With r²SCAN+rVV10, we obtain for BiCs2Tl [P21/m, #11] a number of electrons in occupied 5p states per Cs atom of 5.9, a Cs 5p-band center vs. VBM (occupied states) of -9.82 eV, a number of electrons in occupied 6s states per Tl atom of 1.7, a Tl 6s-band center vs. VBM (occupied states) of -5.88 eV, a number of electrons in occupied 6p states per Tl atom of 1.8 and a number of electrons in occupied 6s states per Bi atom of 1.7. With DFT-r2SCAN, we obtain for HfIr5Nb4 [P4/mmm, #123] a number of electrons in occupied 5d states per Hf atom of 3.0, an occupied Hf 5d band center relative to the Fermi level of -3.26 eV, a number of electrons in occupied 4d states per Nb atom of 4.2, an occupied Nb 4d band center relative to the Fermi level of -2.75 eV, a number of electrons in occupied 5d states per Ir atom of 7.9 and an occupied Ir 5d band center relative to the Fermi level of -3.27 eV. Calculations on C4H10N10O8P2Zn3 [C2/c, #15] with r²SCAN+rVV10 yield a number of electrons in occupied 3d states per Zn atom of 9.9, a Zn 3d-band center vs. VBM (occupied states) of -4.93 eV, a number of electrons in occupied 2p states per C atom of 1.9, a C 2p-band center vs. VBM (occupied states) of -6.89 eV, a number of electrons in occupied 3p states per P atom of 1.1 and a P 3p-band center vs. VBM (occupied states) of -5.64 eV. With DFT-r2SCAN, we obtain for AlCTaTi [P63mc, #186] a number of electrons in occupied 3d states per Ti atom of 2.8, an occupied Ti 3d band center relative to the Fermi level of -2.50 eV, a number of electrons in occupied 5d states per Ta atom of 3.9, an occupied Ta 5d band center relative to the Fermi level of -3.19 eV, a number of electrons in occupied 3p states per Al atom of 2.3 and an occupied Al 3p band center relative to the Fermi level of -2.99 eV. Calculations on CuGe2LaMg [I-4m2, #119] with DFT-r2SCAN yield a number of electrons in occupied 5d states per La atom of 2.2, an occupied La 5d band center relative to the Fermi level of -2.80 eV, a number of electrons in occupied 4f states per La atom of 0.2, an occupied La 4f band center relative to the Fermi level of -1.77 eV, a number of electrons in occupied 3d states per Cu atom of 9.7 and an occupied Cu 3d band center relative to the Fermi level of -3.41 eV. Calculations on Fe2RuTa [P4mm, #99] with DFT-r2SCAN yield a number of electrons in occupied 5d states per Ta atom of 3.9, an occupied Ta 5d band center relative to the Fermi level of -3.22 eV, a number of electrons in occupied 3d states per Fe atom of 6.7, an occupied Fe 3d band center relative to the Fermi level of -2.74 eV, a number of electrons in occupied 4d states per Ru atom of 7.4 and an occupied Ru 4d band center relative to the Fermi level of -3.03 eV. With r²SCAN+rVV10, we obtain for AgRb2Sb [Cmcm, #63] a number of electrons in occupied 5p states per Sb atom of 4.5 and a Sb 5p-band center vs. VBM (occupied states) of -0.82 eV. With r²SCAN+rVV10, we obtain for Cl6HgScTl [P-31c, #163] a number of electrons in occupied 6s states per Tl atom of 2.0, a Tl 6s-band center vs. VBM (occupied states) of -2.77 eV, a number of electrons in occupied 6p states per Tl atom of 0.7, a number of electrons in occupied 5d states per Hg atom of 10, a Hg 5d-band center vs. VBM (occupied states) of -5.52 eV and a number of electrons in occupied 3d states per Sc atom of 1.5. Calculations on Ga3YZn4 [P4/mmm, #123] with DFT-r2SCAN yield a number of electrons in occupied 4p states per Ga atom of 3.2 and an occupied Ga 4p band center relative to the Fermi level of -3.17 eV. Calculations on NiPt2Sn3Y3 [P-62m, #189] with DFT-r2SCAN yield a number of electrons in occupied 5s states per Sn atom of 1.4, an occupied Sn 5s band center relative to the Fermi level of -7.92 eV, a number of electrons in occupied 5p states per Sn atom of 2.9 and an occupied Sn 5p band center relative to the Fermi level of -3.13 eV. With DFT-r2SCAN, we obtain for RuAgP [P4/nmm] a number of electrons in occupied 4d states per Ru atom of 7.5, an occupied Ru 4d band center relative to the Fermi level of -2.89 eV, a number of electrons in occupied 4d states per Ag atom of 9.8, an occupied Ag 4d band center relative to the Fermi level of -4.83 eV, a number of electrons in occupied 3p states per P atom of 3.5 and an occupied P 3p band center relative to the Fermi level of -4.92 eV. With DFT-r2SCAN, we obtain for Au4Ga4Sr [P42/nmc, #137] a number of electrons in occupied 5d states per Au atom of 9.6, an occupied Au 5d band center relative to the Fermi level of -5.18 eV, a number of electrons in occupied 4s states per Ga atom of 1.3, an occupied Ga 4s band center relative to the Fermi level of -6.48 eV, a number of electrons in occupied 4p states per Ga atom of 2.4 and an occupied Ga 4p band center relative to the Fermi level of -3.64 eV. With DFT-r2SCAN, we obtain for CrLa2S6Sc [P21/c, #14] a number of electrons in occupied 5d states per La atom of 1.7, a number of electrons in occupied 4f states per La atom of 0.2, a La 4f-band center vs. VBM (occupied states) of -1.57 eV, a number of electrons in occupied 3d states per Sc atom of 1.6, a number of electrons in occupied 3d states per Cr atom of 4.7 and a Cr 3d-band center vs. VBM (occupied states) of -2.11 eV. Calculations on AgSc8 [I4/mmm, #139] with DFT-r2SCAN yield a number of electrons in occupied 3d states per Sc atom of 1.9, an occupied Sc 3d band center relative to the Fermi level of -0.92 eV, a number of electrons in occupied 4d states per Ag atom of 9.7 and an occupied Ag 4d band center relative to the Fermi level of -5.09 eV. Calculations on LaMg2Pd4Zn [R-3m, #166] with DFT-r2SCAN yield a number of electrons in occupied 3d states per Zn atom of 10 and an occupied Zn 3d band center relative to the Fermi level of -7.40 eV. With r²SCAN+U, we obtain for GaMnO6Rh [P42nm, #102] a number of electrons in occupied 3d states per Mn atom of 4.7, an occupied Mn 3d band center relative to the Fermi level of -4.41 eV, a number of electrons in occupied 4s states per Ga atom of 0.5, an occupied Ga 4s band center relative to the Fermi level of -6.48 eV, a number of electrons in occupied 4p states per Ga atom of 0.7 and an occupied Ga 4p band center relative to the Fermi level of -4.71 eV. With DFT-r2SCAN, we obtain for AgGa3Pd [C2/m, #12] a number of electrons in occupied 4d states per Pd atom of 9.3, an occupied Pd 4d band center relative to the Fermi level of -3.92 eV, a number of electrons in occupied 4d states per Ag atom of 9.8, an occupied Ag 4d band center relative to the Fermi level of -5.29 eV, a number of electrons in occupied 4s states per Ga atom of 1.1 and an occupied Ga 4s band center relative to the Fermi level of -6.70 eV. Calculations on CoNi12Rh3 [P4/mmm, #123] with DFT-r2SCAN yield a number of electrons in occupied 3d states per Co atom of 7.7, an occupied Co 3d band center relative to the Fermi level of -3.07 eV, a number of electrons in occupied 3d states per Ni atom of 8.7, an occupied Ni 3d band center relative to the Fermi level of -2.42 eV, a number of electrons in occupied 4d states per Rh atom of 8.4 and an occupied Rh 4d band center relative to the Fermi level of -3.06 eV. Calculations on NiO8PbS2 [C2/m, #12] with r²SCAN+U yield a number of electrons in occupied 6s states per Pb atom of 2.0, a Pb 6s-band center vs. VBM (occupied states) of -5.12 eV, a number of electrons in occupied 6p states per Pb atom of 0.7, a Pb 6p-band center vs. VBM (occupied states) of -4.34 eV, a number of electrons in occupied 3d states per Ni atom of 8.2 and a Ni 3d-band center vs. VBM (occupied states) of -2.29 eV. Calculations on BiCu2KS3 [P-1, #2] with DFT-r2SCAN yield a number of electrons in occupied 3p states per K atom of 6.0, a K 3p-band center vs. VBM (occupied states) of -14.40 eV, a number of electrons in occupied 6s states per Bi atom of 1.9, a Bi 6s-band center vs. VBM (occupied states) of -11.10 eV, a number of electrons in occupied 6p states per Bi atom of 2.4 and a number of electrons in occupied 3d states per Cu atom of 9.7. With DFT-r2SCAN, we obtain for NaNb3Te4O16 [P21/m] a number of electrons in occupied 4d states per Nb atom of 2.5, a Nb 4d-band center vs. VBM (occupied states) of -4.09 eV, a number of electrons in occupied 5s states per Te atom of 1.4, a Te 5s-band center vs. VBM (occupied states) of -8.10 eV, a number of electrons in occupied 5p states per Te atom of 1.8 and a Te 5p-band center vs. VBM (occupied states) of -4.51 eV. With DFT-r2SCAN, we obtain for Al2Ba3O16P4 [P-1, #2] a number of electrons in occupied 5p states per Ba atom of 5.9, a Ba 5p-band center vs. VBM (occupied states) of -10.04 eV, a number of electrons in occupied 3p states per Al atom of 0.7, an Al 3p-band center vs. VBM (occupied states) of -5.19 eV, a number of electrons in occupied 3p states per P atom of 1.1 and a P 3p-band center vs. VBM (occupied states) of -4.91 eV. With r²SCAN+rVV10, we obtain for PtSb2Y5 [Pnma, #62] a number of electrons in occupied 5p states per Sb atom of 3.9 and an occupied Sb 5p band center relative to the Fermi level of -3.18 eV. Calculations on Tl2CdMnF6 [Fm-3m] with r²SCAN+U yield a number of electrons in occupied 3d states per Mn atom of 5.1, a Mn 3d-band center vs. VBM (occupied states) of -1.94 eV, a number of electrons in occupied 2p states per F atom of 5.7 and a F 2p-band center vs. VBM (occupied states) of -4.30 eV.